First-principles data

When the second transition state in the aqueous oxidation of the Ge-Si bond of GeH(SiH3)(OH)-SiH3 (a cluster model of SiGe) by ClO⁻ (3 further explicit waters, etchant at 1 mol/L, multistep oxidation; at this point: Ge-O forms, Ge-Si breaks and O-Cl breaks) is calculated with B3LYP-D4/C-PCM, the Ge-Si distance (bond to the leaving group) is 2.468 Å, the magnitude of the imaginary frequency is 285 cm-1, the Ge-O distance (forming bond) is 2.827 Å and the angle between the forming bond and the bond to the leaving group is 39 degrees.
We ran B3LYP-D4/C-PCM on the second saddle point on the aqueous OH⁻/N(CH3)4⁺ cleavage path of the Ge-Si bond of Ge(SiH3)3-SiH3 (cluster model of SiGe), OH⁻ attacking (3 further explicit waters, etchant at 1 mol/L, its parts already together, direct path with no adduct; at this point: H transfer) and found that its Ge-Si distance (bond to the leaving group) is 4.124 Å and its magnitude of the imaginary frequency is 1240 cm-1.